| Formula | Space group | Method | Result |
|---|---|---|---|
| Ba3Mg2(CO3)4(C2O4) | P-1, no. 2 | PBE0 | calculated smallest valence-to-conduction band separation at the same k-point 5.76 eV; crystal density 3.81 g/cm^3; energy above the lowest-energy combination of other phases 43 meV per atom |
| Co3NiBeB3 | Pm, no. 6 | DFT (PBEsol) | total magnetic moment per atom 0.0 μB per atom |
| Mn2Be17 | R-3m | r2SCAN meta-GGA | maximum local moment m_max 3.18 Bohr magnetons; volume magnetization μ_0M 0.39 T; abs(P(E_F)) 35 %; ferromagnetic stabilization energy relative to the lowest competing magnetic order 142 meV per magnetic atom |
| Cu2Cr2O7Cl2 | C2/m | r2SCAN meta-GGA | total magnetic moment per atom 0.0 μB per atom |